Simulation summary

| compound | space group | case | theory | remark | result |
|---|---|---|---|---|---|
| (101)-oriented α-cristobalite SiO2 with a single-silanol surface concentration of 4.9 × 10¹⁴ cm⁻² | - | C atom (in C9H24N3Zr; bonded to 2 H, N and C; one of 3 alike) of the adsorbed product of the step O-H* + Zr(NEtMe)4 → O-Zr(NEtMe)3* + HNEtMe, surface coverage 0.61 nm⁻² | PBEsol ΔSCF on r2SCAN+rVV10 geometries | not checked against measurements; the product may have lower forms | core-level C 1s binding-energy shift (relative to C bonded to 2 H, N and C in gaseous Zr(NEtMe)4) 0.05 eV |
| amorphous InGaZnO4 | - | In atom (bonded to 5 O; to 6 O without the defect; 3.64 Å from the defect) at interstitial H (charge +1; as a hydroxyl; nearest metals Zn at 2.3 Å, In at 2.5 Å, In at 2.6 Å, Ga at 2.8 Å and Zn at 3.0 Å) | DFT (r2SCAN) | not checked against measurements; a learned potential made the glass; without the cell's charged background, about 0.2 eV higher per unit of positive charge; with the core hole its sign may differ | In 1s BE shift (initial state only) vs. mean In BE of the defect-free film -0.28 eV; initial-state In 1s core-level binding energy shift relative to the same atom in the defect-free structure -0.01 eV |
| the 180° domain wall on (010) in polar orthorhombic (Pca21) ZrO2 | - | with the tetragonal pattern reversed and the polar layers in register, which is locally Pbca, strained across the polar axis by 0% along a and -1.5% along b | DFT-PBEsol | not checked against measurements; a lower form on the path isn't counted | DW energy -33.8 mJ/m² |
| Si0.5Ge0.5(100)(2×1) with one H per dimer atom | - | etch step (*Ge)2(*SiH)GeH + H(g) → (*Ge)2GeH2 + *SiH• (H• breaking the Ge-Si dimer bond, from the Ge side), 1.22 nm² surface cell | r2SCAN+rVV10 | one random arrangement of the alloy | r(Ge–H) for the newly formed bond, product 1.54 Å |
| Ru(0001) (clean surface) | - | surface Ru atom (bonded to 9 Ru, and to C of the adsorbate; 0.1 Å above the adsorbate-free surface's top heavy atom; one of 2 alike) beside intact adsorbed RuCpEt(CO)2, surface coverage 0.99 nm⁻² | PBEsol ΔSCF on r2SCAN+rVV10 geometries | its lab check passed, but had no case like this; at best metastable, as a reacted form is lower | BE(Ru 3d5/2) relative to the Fermi edge with single-line experimental calibration 279.73 eV; XPS chemical shift of Ru 3d5/2 from the substrate component -0.26 eV |
| hafnium oxide HfO2 | P4_2/nmc | P at an interstitial site | hybrid DFT (HSE06) | this charge state isn't settled | P–O nearest-neighbour bond length for charge +5 1.65 Å; P–O nearest-neighbour bond length for charge -1 1.69 Å; P–O nearest-neighbour bond length for charge -2 1.69 Å |
| rearranged bare β-Ga2O3(010) after HF adsorption to a coverage of 10.2 nm⁻² | - | 1.37 nm² surface cell | HSE06//r2SCAN+rVV10 | a rebuilt layer, which a real surface needn't reach | shift of the vacuum level from the unmodified surface, relative to the potential deep in the slab -0.34 eV |
| ScRhSi | Pnma | r2SCAN structure, axes b < a < c | hybrid DFT (HSE06) | - | ballistic-limit conductance per cross-sectional area, current crossing the (001) plane 0.217 ×10¹⁵ S/m²; ballistic-limit conductance per cross-sectional area, current crossing the (100) plane 0.170 ×10¹⁵ S/m²; ballistic-limit conductance per cross-sectional area, current crossing the (010) plane 0.273 ×10¹⁵ S/m²; ballistic-limit conductance per cross-sectional area, current crossing the (110) plane 0.250 ×10¹⁵ S/m²; ballistic-limit conductance per cross-sectional area, current crossing the (101) plane 0.208 ×10¹⁵ S/m²; ballistic-limit conductance per cross-sectional area, current crossing the (011) plane 0.269 ×10¹⁵ S/m² |
| Si | - | substitutional Os, charge 0, atom: Si with 1 Os at 2.32 Å and 3 Si at 2.37 Å, 2.3 Å from the defect | HSE06 ΔSCF on r2SCAN geometries | such values missed their lab check; one k-point can split like atoms by about 0.3 eV; the frozen core may make Si's shifts 10 to 20% too large | EB(Si 2p) − EB(Si 2p, perfect crystal) -0.18 eV |
| [PbF4]²⁻(aq) | - | see-saw coordination, S = 0 state | ωB97M-V/SMD//B3LYP-D4 with no outer waters | - | smallest WBI between Pb and a bonded F atom 0.29; maximum Pb–F Wiberg bond index 0.39 |
| 5-layer stack of WS2 in AbA BcB CaC AcA CaC stacking | - | stacking notation starts at the bottom, capitals mark anions | r2SCAN+rVV10 | not checked against measurements | atom-averaged electrostatic potential of layer 2 minus that of layer 1 (counting from the bottom) -46.8 mV; areal density of electrons transferred upward from layer 1 to layer 2 1.65 ×10¹² cm⁻²; atom-averaged electrostatic potential of layer 3 minus that of layer 2 (counting from the bottom) -55.3 mV; areal density of electrons transferred upward from layer 2 to layer 3 1.71 ×10¹² cm⁻²; atom-averaged electrostatic potential of layer 4 minus that of layer 3 (counting from the bottom) -0.9 mV; areal density of electrons transferred upward from layer 3 to layer 4 -0.02 ×10¹² cm⁻² |
| single Ru adatom on Ge-substituted Cu(100) (Ge in 1/4 of the top layer) | - | - | transition-state theory on RPBE with r2SCAN+rVV10's prefactor | not checked against measurements; the adatom is metastable, as it's lower once it enters or rearranges the surface; functionals disagree on its spin; the added element's arrangement is assumed; the prefactor is assumed, and may be tenfold off | exchange rate per path with a surface atom at 25 °C 1.5e+10 s⁻¹; exchange rate per path with a surface atom at 100 °C 4.7e+10 s⁻¹; exchange rate per path with a surface atom at 250 °C 1.7e+11 s⁻¹ |